Calculated properties

| crystal | symmetry | case | theory | remark | result |
|---|---|---|---|---|---|
| BaCdBiF | - | (100) film, about 9 Å thick (on the ordered crystal's own axes), with P for the outermost Bi | HISS | - | VBM depth below vacuum 2.7 eV |
| Ga3Al2P4Sb | Cm | (010) surface, 5.9 Å film | HISS | - | theoretical minimum direct energy gap 1.354 eV |
| Pd5Au2Cu | Pbam | neutral Pd-on-Cu antisite, 32-atom cell, from the pure elements | PET-OMAD-S (machine-learned potential) | - | ΔE_f 0.2 eV |
| Ni2GeO4 | I41/amd | In-for-Ge substitution (InGe), on 1 of 4 sublattice sites | r2SCAN | - | cell parameter a 5.850 Å; c 8.367 Å; average distance from the dopant site to its 4 nearest neighbors 2.043 Å; relative variation of the volume per atom 2.862 % |
| Pt4SSe5Te2 | P1 | neutral Pt vacancy (site 1 of 4), 24-atom cell | r²SCAN+rVV10 | - | average nearest-neighbor outward relaxation at the defect site -0.112 Å; largest atomic shift in the host crystal 0.676 Å |
| ScHf5C6 | C2/m | - | HSE06 | doubtful: it includes the strain energy of another functional's geometry | formation energy per atom -0.9 eV per atom |
| Ca2LaYAg2Te6 | C2/m | - | MACE-MPA-0 (machine-learned potential) | - | volume 31 Å^3/atom |
| CuGaSi2O6 | R3 | - | MACE-MPA-0 (machine-learned potential) | - | B_0 184 GPa |
| (11-20)-oriented mitrofanovite Pt3Te4 surface | - | film thickness 10.0 Å | PBEsol | - | E_vac − E_F 4.8 eV |
| chalcopyrite CdGeAs2 | I-42d | Li-for-Ge substitution (LiGe), dopant: Li, 10% | r2SCAN | - | cell parameter a 5.921 Å; c 11.52 Å; average distance from the dopant site to its 4 nearest neighbors 2.470 Å; relative variation of the volume per atom -0.059 % |
| K2NaInAs2 | C2/c | P-for-As substitution (PAs), on 1 of 8 sublattice sites | r2SCAN | - | ΔE_sub 0.2 eV |
| Ir2SbAsS2 | P21 | - | HSE06 | - | theoretical electronic band gap 2.1 eV |
| (11-20)-oriented BaGaSnH surface | P3m1 | film thickness 9.0 Å | r2SCAN | - | conduction band minimum below the vacuum level 3.2 eV |
| Mn7As4 | P-6m2 | - | PET-OMat-S (machine-learned potential) | - | formation energy per atom -0.2 eV per atom |
| HCuOF | P21/c | neutral missing F atom (VF), 32 atoms per supercell, pure elements as reference | r2SCAN | - | ΔE_f 3.8 eV |
| La3Y12Sc | P4/mmm | neutral La vacancy (site 2 of 2), 32-atom cell | r2SCAN | - | average nearest-neighbor outward relaxation at the defect site 0.000 Å; largest atomic shift in the host crystal 0.085 Å |